According to MACE-MPA-0 (machine-learned potential), BaSrZr2O6 (space group I-42m, no. 121) (remark: doubtful: the cell and its end members may not have kept one structure) has a ΔE_mix vs. I4/mcm BaZrO3 and I4/mcm SrZrO3 of 6.519 meV atom⁻¹.